Calculated properties

Hf2ZrNbN4 in Pmm2, ruthenium at the niobium position (Ru_Nb), 1 out of 4; HSE06 hybrid DFT; near-Fermi-level density of states (DOS, window half-width ≈ 0.4 eV) 0.234 states/eV per atom
Ag2Zn5Al in I4/mmm, neutral zinc vacancy (V_Zn) (next to 4 Ag and 8 Zn), supercell of 32 atoms; HSE06 hybrid DFT; near-Fermi-level density of states (DOS, window half-width ≈ 0.4 eV) 0.252 states/eV per atom
CsCl-type RhAl; r2SCAN+SOC; near-Fermi-level density of states (DOS, window half-width ≈ 0.4 eV) 0.302 states/eV per atom
IrBiSe in P21/c; DFT-LDA; near-Fermi-level density of states (DOS, window half-width ≈ 0.4 eV) 0.190 states/eV per atom
Ru6IrAg in P4/mmm, neutral O interstitial, 32-atom cell; r2SCAN+D3(BJ)-ATM; near-Fermi-level density of states (DOS, window half-width ≈ 0.4 eV) 1.048 states/eV per atom
YAl in Pm-3m, Sr substituting for Y, 1 in 16; DFT (PBEsol) (remark: doubtful); near-Fermi-level density of states (DOS, window half-width ≈ 0.4 eV) 0.424 states/eV per atom
RuRh2 in I4/mmm; r2SCAN meta-GGA; near-Fermi-level density of states (DOS, window half-width ≈ 0.4 eV) 0.999 states/eV per atom
WMo5N6 in R32, neutral molybdenum vacancy (V_Mo) (site 3 of 3), supercell of 48 atoms; DFT (PBEsol); near-Fermi-level density of states (DOS, window half-width ≈ 0.4 eV) 0.487 states/eV per atom
Fe5Si3 in P63/mcm; rMS-RPBEl; near-Fermi-level density of states (DOS, window half-width ≈ 0.4 eV) 0.698 states/eV per atom; DOS spin polarization near EF -48.45 %; maximum spin magnetic moment on a single atom 2.053 μ_B [expt.: ordered moment = 1.05 μB (D8_8 (Mn5Si3 type), for Fe, 0 K, 4d site)]
Hf2TaS5Te in P3m1, gallium at the hafnium position (Ga_Hf) (6-fold site), 1 out of 8; DFT-LDA; near-Fermi-level density of states (DOS, window half-width ≈ 0.4 eV) 0.386 states/eV per atom
Zr5Pb3Se in P63/mcm, neutral zirconium antisite on the lead site (Zr_Pb), supercell of 36 atoms; DFT-LDA; near-Fermi-level density of states (DOS, window half-width ≈ 0.4 eV) 0.615 states/eV per atom
MgV2O4 in I41/amd, platinum at the vanadium position (Pt_V), 1 out of 8; BEEF-vdW; near-Fermi-level density of states (DOS, window half-width ≈ 0.4 eV) 0.505 states/eV per atom; DOS spin polarization near EF 1.94 %; total spin magnetic moment of the cell 2.47 μ_B; maximum spin magnetic moment on a single atom 1.816 μ_B
Ag6Zn6Sn in C2/m, neutral silver vacancy (V_Ag) (site 1 of 3), supercell of 26 atoms; HSE06 hybrid DFT; near-Fermi-level density of states (DOS, window half-width ≈ 0.4 eV) 0.244 states/eV per atom
Ru5CuAl6 in C2/m, lead at the aluminum position (Pb_Al) (next to 6 Al, 2 Cu and 6 Ru), 1 out of 12; AM05; near-Fermi-level density of states (DOS, window half-width ≈ 0.4 eV) 0.519 states/eV per atom
InAl5N3P3 in P3m1, C substituting for N (site 1 of 3), 1 in 12; r2SCAN meta-GGA; near-Fermi-level density of states (DOS, window half-width ≈ 0.4 eV) 0.043 states/eV per atom
Ta7Ag in Im-3m; r2SCAN meta-GGA; near-Fermi-level density of states (DOS, window half-width ≈ 0.4 eV) 1.047 states/eV per atom; mixing energy relative to Ta and Ag in the Im-3m structure 135.4 meV/atom